We ran Stillinger-Weber (force field) on Cd₂Hg₂ZnSe₅ [I4̄m2, tetragonal] (uniaxial strain ε = -1% along [001]) and found that its energy relative to the unstrained cell is 0.449 meV/atom and its uniaxial stress, positive in tension is -0.533 GPa.